Calculated properties

With r2SCAN, we obtain for LiScCl3 in Fddd a maximum on-site magnetic moment of 0.61 Bohr magnetons, a magnetization of 0.00 T, an abs((N_↑ − N_↓)/(N_↑ + N_↓)) at EF of 0.0 % and a lowest energy among non-FM spin configurations, referenced to FM of -4.3 meV per magnetic atom. Calculations on Hf2MnFe2Ga in Cmcm, No. 63 with r2SCAN yield a maximum on-site magnetic moment of 2.75 Bohr magnetons, a magnetization of 0.00 T, an abs((N_↑ − N_↓)/(N_↑ + N_↓)) at EF of 0.0 % and a lowest energy among non-FM spin configurations, referenced to FM of -19 meV per magnetic atom.